DFT results

PET-OMAD-S (machine-learned potential) run on C1 Ga2 Mo2 (space group P6₃/mmc) finished: elastic tensor component C44 = 23.57 GPa, VRH Poisson's ratio = 0.364, polycrystalline P-wave velocity = 4.857 km s⁻¹, transverse wave speed cT in a polycrystalline solid = 2.244 km s⁻¹, θD from elastic constants = 311.1 K
PET-OMat-S (machine-learned potential) run on Co2 Si2 V1 (space group I4/mmm) finished: elastic tensor component C44 = 47.64 GPa, VRH Poisson's ratio = 0.353, polycrystalline P-wave velocity = 6.713 km s⁻¹, transverse wave speed cT in a polycrystalline solid = 3.200 km s⁻¹, θD from elastic constants = 461.6 K
PET-OMat-S (machine-learned potential) run on Mo4 Nb1 W2 (space group I4mm) finished: elastic tensor component C44 = 94.73 GPa, VRH Poisson's ratio = 0.308, polycrystalline P-wave velocity = 5.672 km s⁻¹, transverse wave speed cT in a polycrystalline solid = 2.990 km s⁻¹, θD from elastic constants = 393.1 K
MACE-MPA-0 (machine-learned potential) run on Al2 La1 Lu1 O6 (space group P3̄m1) finished: elastic tensor component C44 = 120.3 GPa, VRH Poisson's ratio = 0.324, polycrystalline P-wave velocity = 6.119 km s⁻¹, transverse wave speed cT in a polycrystalline solid = 3.123 km s⁻¹, θD from elastic constants = 449.2 K
MACE-MPA-0 (machine-learned potential) run on Ga3 Ge1 Rh4 (space group R3) finished: elastic tensor component C44 = 66.81 GPa, VRH Poisson's ratio = 0.305, polycrystalline P-wave velocity = 5.057 km s⁻¹, transverse wave speed cT in a polycrystalline solid = 2.681 km s⁻¹, θD from elastic constants = 365.9 K
PET-OMat-S (machine-learned potential) run on Ir2 Lu1 Ti2 (space group I4/mmm) finished: elastic tensor component C44 = 29.41 GPa, VRH Poisson's ratio = 0.387, polycrystalline P-wave velocity = 4.158 km s⁻¹, transverse wave speed cT in a polycrystalline solid = 1.786 km s⁻¹, θD from elastic constants = 224.8 K
MACE-MPA-0 (machine-learned potential) run on Al1 In3 N1 Sb3 (space group P3m1) finished: elastic tensor component C44 = 11.95 GPa, VRH Poisson's ratio = 0.445, HV (empirical estimate) = 0.804 GPa, polycrystalline P-wave velocity = 3.173 km s⁻¹, transverse wave speed cT in a polycrystalline solid = 0.999 km s⁻¹, θD from elastic constants = 110.0 K
DFT (r2SCAN) run on Be3 Hg3 Se1 Te5 (space group P3m1) finished: elastic tensor component C44 = 16.86 GPa, VRH Poisson's ratio = 0.314, polycrystalline P-wave velocity = 3.380 km s⁻¹, transverse wave speed cT in a polycrystalline solid = 1.761 km s⁻¹, θD from elastic constants = 193.6 K